Simulation summary

| Crystal | Symmetry | Case | Functional | Remark | Result | lab value |
|---|---|---|---|---|---|---|
| PtNiGe₂ (010) surface | Pmc2₁ | 6.0 Å film | GGA-PBEsol | - | surface energy 1.89 J/m2 | - |
| chalcopyrite CuGaSe₂ (110) surface | - | 7.9 Å film | GGA-PBE | - | ionization energy 5.12 eV | - |
| β-AuSe | C2/m | (010) surface, 3.8 Å film | GGA-PBEsol | - | surface energy 0.63 J/m2 | - |
| wurtzite InSb | - | - | MACE-MPA-0 (machine-learned potential) | - | energy of formation -0.12 eV/atom | InSb (zincblende, F-43m): formation enthalpy -30.5 kJ/mol, or -0.158 eV/atom (300 K) |
| SnSi₂CGe₂ | Imm2 | - | PET-MAD-S 1.6 (machine-learned potential) | - | shear modulus (Hill average) 61.10 GPa; Young's modulus (Hill average) 150.1 GPa | - |
| Ta4MnS8 | P63/mmc | neutral Mn-on-Ta antisite (site 2 of 2), 26-atom cell | GGA-PBE | - | mean outward shift of the defect site's first shell of neighbours -0.109 Å; largest shift of a host atom 0.109 Å | - |
| ordered Na₀.₅Li₀.₅Ba₀.₇₅Sr₀.₂₅H₃ | P4̄m2 | neutral antisite Ba on the Na sublattice (BaNa), 40-atom cell | GGA-PBE | doubtful: the moment doesn't fit the electron count, so bands are partly filled on this k-mesh | net spin moment of the cell 0.821 μB; largest spin moment on one atom 0.115 μB | - |
| Pt2Al3Ga | Pn-3m | - | MACE-MPA-0 (machine-learned potential) | - | shear modulus (Hill average) 30.52 GPa; Young's modulus (Hill average) 83.89 GPa; highest zone-centre vibration of the computed cell 286.7 cm⁻¹; energy of mixing from PtGa2 and PtAl2 in the Fm-3m structure 2.937 meV/atom; Poisson's ratio (Hill average) 0.374; longitudinal speed of sound in a polycrystal 4.219 km/s | - |
| CdGeI₆ | P312 | 2D form, 3 layers | r²SCAN+D3(BJ) | - | ionization energy 6.26 eV | - |
| BaNbMnAs₂ (100) surface | I4̄m2 | 4.0 Å film | GGA-PBEsol | - | density of states within about 0.2 eV of the Fermi level 0.517 states/eV per atom; spin polarisation near the Fermi level -70.03 %; largest spin moment on one atom 3.020 μB | - |
| Mg₃Sc | P6₃/mmc | - | r²SCAN+rVV10 | - | energy of mixing from Sc and Mg in the P63/mmc structure -38.52 meV/atom | - |
| BaSrZrNbO₆ | F4̄3m | neutral Ba vacancy (VBa), 40-atom cell | GGA-PBEsol | doubtful | density of states within about 0.4 eV of the Fermi level 0.154 states/eV per atom | - |
| BaGa₅ | P6/mmm | - | WC | - | density of states within about 0.4 eV of the Fermi level 0.446 states/eV per atom | - |
| MgZnO2 | P3m1 | Cu substituting for Mg (site 1 of 3), 1 in 9 | LDA | - | net spin moment of the cell 1 μB; largest spin moment on one atom 0.579 μB | - |
| ordered In₀.₅Ga₀.₅Te | P6̄m2 | Pb dopant on an In site (PbIn), 1 in 8 | PBE+rVV10L | doubtful: the moment doesn't fit the electron count, so bands are partly filled on this k-mesh | net spin moment of the cell 0.557 μB; largest spin moment on one atom 0.074 μB | - |
| WMo₆ (100) surface | C2/m | 9.0 Å film | r²SCAN | - | work function 3.98 eV | - |
| SrAgSF | P4/nmm | - | r²SCAN | - | theoretical band gap 1.69 eV | - |
| Ni₃RuPt₂ | C2/m | Cu dopant on a Ni site (CuNi) (site 1 of 2), 16.7% Cu | r²SCAN | - | density of states within about 0.4 eV of the Fermi level 0.894 states/eV per atom; spin polarisation near the Fermi level -39.14 %; net spin moment of the cell 7.673 μB; largest spin moment on one atom 1.145 μB | - |
| SiO₂ | P1 | - | PBE0@PBE | - | theoretical widest gap near the Fermi level 8.309 eV; theoretical gap between filled and empty levels 8.309 eV | SiO2 (amorphous, fused silica): band gap 9.0 eV (298 K) |
| K₃Cl₂Br | P6̄m2 | neutral Br self-interstitial (Brᵢ), 24-atom cell, from the pure elements | LAK | doubtful: it includes the strain energy of another functional's geometry | defect formation energy 0.83 eV | - |
| TiSi | - | film, in (010) orientation,, about 8 Å thick | GGA-PBE | - | density of states within about 0.2 eV of the Fermi level 0.867 states/eV per atom | - |
| Sn2Pb5GeTe2Se6 | Cm | - | PET-MAD-S 1.6 (machine-learned potential) | doubtful: it includes the strain energy of another functional's geometry | energy of formation -0.48 eV/atom | - |
| HfSeTe | P3m1 | sheet, 1 layer | PET-MAD-S 1.6 (machine-learned potential) | doubtful: it includes the strain energy of another functional's geometry | energy of formation -1.24 eV/atom | - |
| TiCrC₂ | R3̄m | neutral Cr vacancy (VCr), 28-atom cell, from the pure elements | r²SCAN+rVV10 | - | defect formation energy 4.64 eV | - |
| CsCrS2 | R-3m | (11-20) surface, 7.3 Å film | SCAN | - | electron affinity 2.37 eV | - |
| RbH | I4/mmm | neutral Rb vacancy (VRb), under -2% of biaxial strain in the (001) plane, 32-atom cell | HSE06 | - | largest spin moment on one atom 0.098 μB | - |
| ordered Mg₀.₅Cd₀.₂₅Zn₀.₂₅O | Amm2 | - | r²SCAN | - | hole mass (harmonic mean over directions) 2.345 m_e; shear modulus (Hill average) 29.31 GPa; Young's modulus (Hill average) 81.05 GPa; Poisson's ratio (Hill average) 0.383; longitudinal speed of sound in a polycrystal 5.859 km/s | - |
| CoFe (010) surface | Cmme | 4.0 Å film | revPBE | doubtful: it includes the strain energy of another functional's geometry | surface energy 2.31 J/m2 | - |
| ordered Mg₀.₇₅Zn₀.₂₅O | P3m1 | - | HSE06@PBE | - | theoretical band gap 3.83 eV | - |
| In6TeSe3S2 | - | P substituting for S in a sheet, 1 in 6 | GGA-PBEsol | doubtful | electron affinity 5.64 eV | - |
| NiFe | - | film, in (101) orientation,, about 10 Å thick, with Pt for the outermost Fe | LDA | - | density of states within about 0.2 eV of the Fermi level 0.944 states/eV per atom; spin polarisation near the Fermi level -35.61 %; largest spin moment on one atom 2.615 μB | - |
| NaLiPNbS₆ | R3 | - | GGA-PBEsol | - | hole mass (harmonic mean over directions) 1.279 m_e | - |